VSnZnF₆ (space group P3̄1c, trigonal) was studied in HSE06, where its largest unsigned sphere-projected magnetic moment among vanadium sites equals 2.29 μB.

UPb₂SrS₆ (space group R3, rhombohedral) was studied in r2SCAN+rVV10, where its cell volume per atom equals 27.8 A^3/atom.

PuRb₄F₁₀ (space group C2/m, monoclinic) was studied in r2SCAN+U, where its E_f equals -3.02 eV per atom.

NiCa₂H₄ (space group C2/c, monoclinic) was studied in r2SCAN, where its Ni 3d orbital occupancy per atom equals 9.1, its nickel 3d band centre (filled states only, valence band top at zero) equals -1.12 eV, its H 1s orbital occupancy per atom equals 1.5 and its hydrogen 1s band centre (filled states only, valence band top at zero) equals -4.36 eV.

Within r2SCAN, Sr(OH)Cl (space group P63mc) is found to have an average QTAIM atomic volume of Sr of 18.2 Å³, an average QTAIM atomic volume of O of 19.1 Å³, an average QTAIM atomic volume of H of 2.9 Å³ and an average QTAIM atomic volume of Cl of 33.8 Å³.

Within r2SCAN, Mg2Pt2Ge (space group C2/c) is found to have a small-sphere absorption in water over the 400–700 nm range of 17 μm²/μm³ and a small-sphere absorption in water over the 700–1350 nm range of 5.1 μm²/μm³.

Cu₂CoMn₃P₆O₂₄ (space group P1, triclinic) was studied in r2SCAN+U, where its second-order elastic constant C45 equals 1.4 GPa, its second-order elastic constant C46 equals 3.5 GPa and its second-order elastic constant C56 equals 6.9 GPa.

Within r2SCAN, Y₆As₅P (space group C2/m, monoclinic) is found to have a real part of the dielectric function at 633 nm of 8.3 and an ε2 at 633 nm of 10.

Within r2SCAN, Sn₃Ga₂In₃ (space group P1̄, triclinic) is found to have a minimum Ga–Ga interatomic distance of 2.59 Å, a Ga–Sn nearest-neighbor distance of 2.82 Å and an In–Sn nearest-neighbor distance of 2.94 Å.

C30H40CoN6 (space group P-1) was studied in r2SCAN+rVV10, where its Vzz(Co) equals -12.1 ×10²¹ V/m², its EFG asymmetry (Co) equals 0.18, its absolute value of eQV_zz/h at the cobalt nucleus equals 122 MHz and its highest-frequency Co NQR line equals 26.1 MHz.

PdNb₂Ta (space group P4mm, tetragonal) was studied in r2SCAN, where its calculated Eg^SOC equals 0.00 eV.

Y3Pt4 (space group R-3) was studied in r2SCAN, where its density of states at the Fermi energy including spin-orbit interaction equals 0.36 per eV per atom and its cohesive energy per atom with spin-orbit coupling (SOC) equals 5.93 eV per atom.

Within r2SCAN, RhZn2 (space group Cmcm) (remark: metallic, and in good metals electrons carry most of the heat) is found to have a B/G ratio of 2.37, a vl of 5.13 km/s, a vt of 2.66 km/s, an average elastic wave velocity vm of 2.98 km/s, a characteristic Debye temperature Θ of 373 K and a minimal lattice thermal conductivity (k_min) of 1.0 W m-1 K-1.

Sn₂In₇ (space group P3̄1m, trigonal) was studied in r2SCAN, where its real part of the dielectric function at 633 nm equals -42 and its ε2 at 633 nm equals 19.

C₈H₉N₃ (space group P2₁/c, monoclinic) was studied in r2SCAN+rVV10, where its E_f equals -0.06 eV per atom.

Within HSE06, NH₄YbP₂O₇ (space group P2₁/c, monoclinic) is found to have a calculated bandgap energy of 4.95 eV.